Calculated properties

scandium niobate in Cmmm (ε_biax = +2.4% in the (010) plane) was studied in PBE, where its electron effective mass m* equals 0.86 m₀. InSc3Al2N6 in P3m1 was studied in PBEsol, where its average volume per atom equals 13.2 Å3/atom. Zn6SSe4Te in P3m1 was studied in PBEsol, where its hole effective mass m_h* harmonically averaged over directions equals 0.251 m₀. lead zirconate in Amm2 (+1.6% biaxial strain parallel to (010), zero out-of-plane strain) was studied in HSE06@PBE, where its calculated E_gap equals 3.74 eV. Within GLLB-SC, NaBiTi2O6 in P4mm (at 4 GPa) (remark: doubtful) is found to have an electron effective mass m* of 0.94 m₀. CdZn11 in Pmm2 (+1% biaxial strain in the (100) plane) was studied in PBE, where its unit cell dimension a equals 2.771 Å, its unit-cell parameter b equals 14.04 Å, its unit-cell parameter c equals 4.891 Å, its mass density equals 7.256 g/cm^3, its average nearest-neighbor distance equals 2.758 Å and its shortest center-to-vertex distance in the Cd coordination polyhedron equals 2.771 Å. Within PBEsol, rock-salt tin telluride (ε_biax = +1.5% in the (001) plane) is found to have a mass density of 6.394 g/cm^3, an average nearest-neighbor distance of 3.143 Å, a shortest center-to-vertex distance in the Te coordination polyhedron of 3.143 Å, a maximum first-shell Te–neighbour separation r_max of 3.190 Å and a (001) out-of-plane strain of -0.019 %. In the lab, unstrained SnTe (Fm-3m) shows a density of 6.445 g/cm³ (single crystal, 300 K). Within PBEsol, half-Heusler TiPtGe in F-43m is found to have a static k value of 23.9.